Formula & Case & Functional & Shortest Zr-C distance (center to ligand) [Å] & Longest Zr-C distance (center to ligand) [Å] & Zr-N distance (center to ligand) [Å] & Smallest Cp-Zr-N angle [degrees] & Largest Cp-Zr-N angle [degrees] & Smallest N-Zr-N angle [degrees] \\
\hline
gaseous ZrCp(NH2)3 & name: triamido(cyclopentadienyl)zirconium & ωB97X-D3(BJ) & 2.492 & 2.561 & 2.057 & 109 & 125 & 100 \\